Within r2SCAN + T-matrix and Boltzmann transport, a substitutional S impurity at the C site in 4H-silicon carbide (polytype 4H, site C_h, charge state 0, N_def = 1E20 cm^-3) (remark: this method missed its lab check) is found to have a mean phonon-defect scattering rate from the mass change alone (2 THz) of 0.037 ns⁻¹, a mean phonon-defect scattering rate from the mass change alone (3 THz) of 0.20 ns⁻¹, a mean phonon-defect scattering rate from the mass change alone (4 THz) of 0.71 ns⁻¹, a mean phonon-defect scattering rate from the mass change alone (6 THz) of 5.2 ns⁻¹, a mean phonon-defect scattering rate from the mass change alone (8 THz) of 32 ns⁻¹ and a mean phonon-defect scattering rate from the mass change alone (12 THz) of 18 ns⁻¹.